According to r2SCAN+rVV10, the (101) ZrP$_{2}$S$_{8}$ surface (space group P$\bar{4}$n2) (terminated by half a layer of S over S and, on the other side, terminated by half a layer of S over P) has an average surface energy of 0.26 J m-2 and a mean tensile surface stress averaged over in-plane directions of 0.2 N/m.
According to r²SCAN, the (001) double perovskite Ca$_{2}$InNbO$_{6}$ surface (terminated by 2 O over InNb and, on the other side, terminated by Ca$_{2}$O$_{2}$ over 2 O) has an average surface energy of 1.26 J m-2, an energy of filled surface states above the top of the valence band of 0.45 eV and a mean tensile surface stress averaged over in-plane directions of 0.7 N/m.
According to r²SCAN, the (10-10) surface of WCo3 (space group P-6m2) (ending in 2 Co over WCo and, on the other side, ending in WCo over 2 Co) has an average surface energy of 2.03 J m-2 and a mean tensile surface stress averaged over in-plane directions of 1.3 N/m.
According to r²SCAN, the (001) CoNiSi$_{4}$ surface (space group P4/mmm) (terminated by 2 Si over Co and, on the other side, terminated by Ni over 2 Si) has an average surface energy of 2.23 J m-2 and a mean tensile surface stress averaged over in-plane directions of 0.8 N/m.